{"formula": "calcium yttrium titanium oxide (CaY2TiO6)", "sg": "R3", "xc": "DFT-HSE06", "calculated band gap [eV]": 5.34}
{"formula": "Ba3SiO", "sg": "Imma", "xc": "DFT-PBEsol", "lowest optical phonon at the zone centre (negative if imaginary) [cm⁻¹]": 14.56}
{"formula": "NbV2Fe3Ir3Ni3", "sg": "P-1", "xc": "PBEsol+DMFT", "largest lasting moment of a d shell in the paramagnet [μB]": 1.298, "largest instantaneous moment of a d shell [μB]": 2.147, "mass enhancement of the quasiparticles": 2.310}
{"formula": "ZnTeO4", "sg": "P2/c", "case": "+3.6% (010) biaxial strain", "xc": "DFT-HSE06", "calculated smallest direct gap [eV]": 2.677, "energy relative to the unstrained cell [meV/atom]": 23.37, "mean in-plane stress, positive in tension [GPa]": 8.907}
{"formula": "cadmium selenide (CdSe)", "sg": "P3_121", "expt.": "CdSe (phase not stated): band gap 1.8 eV (300 K, direct; wurtzite or zinc blende not distinguished)", "xc": "DFT-HSE06", "remark": "doubtful: the cell's symmetry or starting geometry may have kept it from a lower structure", "calculated band gap [eV]": 0.92}
{"formula": "nickel silver tin antimonide (Ni2Ag2SnSb)", "sg": "P4mm", "case": "in the Ag2Au2SnSb lattice", "xc": "DFT-PBEsol", "remark": "without LO-TO splitting", "top optical phonon [cm-1]": 139}
{"formula": "Ga5N4P", "sg": "R3m", "xc": "DFT-r2SCAN", "lowest optical phonon at the zone centre (negative if imaginary) [cm⁻¹]": 68.90}
{"formula": "zinc sulfide (ZnS)", "sg": "P3m1", "case": "+2.4% (0001) biaxial strain", "expt.": "unstrained ZnS (zincblende, F-43m): band gap 3.68 eV (300 K)", "xc": "evGW@r2SCAN", "calculated band gap [eV]": 3.70}
{"formula": "sodium indium iodide (NaIn2I3)", "sg": "Immm", "case": "-4.5% (010) biaxial strain", "xc": "DFT-r2SCAN", "remark": "without LO-TO splitting", "top optical phonon [cm-1]": 169}
{"formula": "Cs2Mg2Si2O7", "sg": "P-31m", "xc": "DFT-PBEsol", "remark": "doubtful", "hole mass (harmonic mean over directions) [m_e]": 1.070}
{"formula": "lithium lead selenide (Li2PbSe3)", "sg": "Imm2", "xc": "B3LYP", "volume [Å³/atom]": 27.8}
{"formula": "Cs2NaRhI4Br2", "sg": "C2/m", "xc": "DFT-PBEsol", "remark": "without LO-TO splitting", "top optical phonon [cm-1]": 240}
{"formula": "lithium gold hydride (LiAuH2)", "sg": "R-3m", "case": "uniaxial strain ∥ [11-20]: -2%", "xc": "DFT (LDA)", "energy relative to the unstrained cell [meV/atom]": 0.735, "uniaxial stress, positive in tension [GPa]": -1.095}
{"formula": "LiSiNO", "sg": "R3m", "xc": "PET-OMat-S (machine-learned potential)", "shear modulus (Hill average) [GPa]": 89.85, "Young's modulus (Hill average) [GPa]": 215.6, "elastic constant C11 [GPa]": 357.9, "elastic constant C12 [GPa]": 75.66, "elastic constant C13 [GPa]": 14.34, "elastic constant C33 [GPa]": 208.6}
{"formula": "Al3BN2P2", "sg": "Cm", "xc": "PET-OMat-S (machine-learned potential)", "volume [Å³/atom]": 13.3}
{"formula": "magnesium mercury sulfide (Mg3HgS4)", "sg": "Cmmm", "case": "applied [100]–[010] shear of +1.8%", "xc": "HISS", "remark": "without LO-TO splitting", "top optical phonon [cm-1]": 328}